Computed values

Calculations on tetragonal Rb2CdSnTe4 [I-42m, no. 121] with HSE06 hybrid DFT yield a calculated band gap of 1.51 eV.
Calculations on monoclinic Zr8Ge7OsO32 [C2, no. 5] with HSE06 hybrid DFT yield a calculated band gap of 2.25 eV.
Calculations on tetragonal Ga2GeSe [I-42d, no. 122] with HSE06 hybrid DFT yield a calculated band gap of 1.27 eV.
Calculations on orthorhombic FeBeB [Cmcm, no. 63] with r2SCAN meta-GGA yield a calculated band gap of 0.00 eV.
Calculations on triclinic MgIn14SnO24 [P-1, no. 2] with HSE06 hybrid DFT yield a calculated band gap of 2.67 eV.
Calculations on La4Ga2O9 [P21/c] with G0W0 with spin-orbit coupling yield a calculated band gap of 5.80 eV.
With HSE06 hybrid DFT, we obtain for monoclinic NaTiO(AsO4) [P2_1/c, no. 14] a calculated band gap of 4.76 eV.
With r2SCAN meta-GGA, we obtain for cubic MgTi3C [Pm-3m, no. 221] (spin-restricted) a calculated band gap of 0.00 eV.
With HSE06 hybrid DFT, we obtain for cubic Mg4Ta6O19 [I23, no. 197] a calculated band gap of 4.53 eV.
With DD-r2SCANH with spin-orbit coupling, we obtain for monoclinic GaAl2P3 [Cc, no. 9] a calculated band gap of 2.54 eV.
Calculations on orthorhombic Sc2TiO5 [Cmc2_1, no. 36] with DD-r2SCANH yield a calculated band gap of 5.85 eV.
With GW (G₀W₀@r2SCAN), we obtain for 2H-AuAlO2 (start: r²SCAN) a calculated band gap of 1.87 eV.
With HSE06 hybrid DFT, we obtain for monoclinic PtAl15W8O48 [C2, no. 5] a calculated band gap of 1.32 eV.
Calculations on tetragonal PbTiO4 [I4_1md, no. 109] (permittivity: HSE06) with an optimally tuned hybrid with spin-orbit coupling and HSE06's permittivity yield a calculated band gap of 2.81 eV.
Calculations on trigonal Ba3MgTa2O9 [P-3m1, no. 164] with an optimally tuned hybrid with spin-orbit coupling yield a calculated band gap of 5.48 eV.
Calculations on tetragonal Cu7Be [P4/mmm, no. 123] with r2SCAN meta-GGA yield a calculated band gap of 0.00 eV.